With GGA-PBEsol, we obtain for ordered MnFeIn<sub>1.5</sub>Ga<sub>0.5</sub> (No. 69) (remark: not the ground state) a volume per atom of 15.3 Å^3/atom.

Calculations on TiNb<sub>3</sub>Ru intermetallic (No. 160) with GGA-PBEsol yield a volume per atom of 16.2 Å^3/atom.

Calculations on the silver mercury indium selenide AgHg<sub>2</sub>InSe<sub>4</sub> (No. 8) with r²SCAN yield a volume per atom of 28.8 Å^3/atom.

With GGA-PBEsol, we obtain for ZrAu<sub>2</sub>Al intermetallic (No. 225) a volume per atom of 17.7 Å^3/atom.

Calculations on ScPdSn (P63mc) with r²SCAN yield a volume per atom of 20.0 Å^3/atom.

Calculations on GdSiO (C2/m) with HSE yield a volume per atom of 17.8 Å^3/atom.

With r2SCAN+D3(BJ), we obtain for Zr2TiSnS6Se2 (Cm) a volume per atom of 22.9 Å^3/atom.

Calculations on ordered Ga<sub>0.2</sub>Al<sub>0.8</sub>P (No. 82) (ε<sub>biax</sub> = +0.8% in the (001) plane) with r²SCAN yield a volume per atom of 20.6 Å^3/atom.